Calculated properties

At the PBEsol level, Mn2Pd4SiGe in #38 (FM state) shows an average volume per atom of 14.5 Å³/atom.